At the PBEsol on HSE06 geometries level, C(O)–Ti(Ga) in β-Ga₂O₃ (charge 0, spin 1/2, on the Ga site with 6 O at a mean 2.00 Å and the O site with 3 Ga at a mean 1.87 Å, about Cs symmetry, nucleus: Ti with 1 C at 1.91 Å and 5 O at 1.92 to 2.15 Å, part of the defect, 1.91 Å from the atom with the most spin) (remark: transition-metal guests' couplings missed their lab check; this charge is never the stable one; much of the isotropic part may be the PAW potential's error; the orbital term is left out, and may be large) shows a ⁴⁷Ti isotropic hyperfine coupling constant of 4.49 MHz. According to LAK on r2SCAN geometries, an O atom (bonded to 4 In; 2.61 Å from the defect) at interstitial H (charge -1; as H on metal; nearest metals In at 2.1 Å, In at 2.2 Å, In at 2.4 Å, In at 2.5 Å and In at 3.2 Å) in amorphous-phase In₂O₃ (remark: such values missed their lab check; a learned potential made the glass; usually not the lowest form at this charge; includes a lasting rearrangement of the glass) has a ¹⁷O C_Q of -2.24 MHz.